* D022 TiAl3: DFT-r2SCAN elastic constant (C11) 210 GPa, elastic constant (C12) 93.7 GPa, elastic constant (C13) 48.8 GPa, elastic constant (C33) 239 GPa, elastic constant (C44) 106 GPa, elastic constant (C66) 141 GPa [experiment: C11 217.7 GPa (tetragonal, single crystal), C12 57.7 GPa (tetragonal, single crystal), C13 45.5 GPa (tetragonal, single crystal), C33 217.5 GPa (tetragonal, single crystal), C44 92 GPa (tetragonal, single crystal), C66 116.5 GPa (tetragonal, single crystal)]
* AuAsO4 (space group I-4): DFT-r2SCAN elastic constant (C11) 193 GPa, elastic constant (C12) -35.0 GPa, elastic constant (C13) 42.6 GPa, elastic constant (C33) 61.0 GPa, elastic constant (C44) 31.1 GPa, elastic constant (C66) 27.7 GPa